DFT results

## cubic Y2O3 (#206), N_O–v_Y pair, charge -3, spin 1/2, on the Y site with 6 O at a mean 2.28 Å, about C1 symmetry, nucleus: Y with 1 N at 2.23 Å and 5 O at 2.23 to 2.43 Å, 2.23 Å from the atom with the most spin
DD-PBE0 on HSE06 geometries results
remark: the isotropic part lacks core polarization
⁸⁹Y isotropic hyperfine coupling constant: 10.1 MHz
anisotropic ⁸⁹Y hyperfine parameter b (A∥ = a + 2b): -0.65 MHz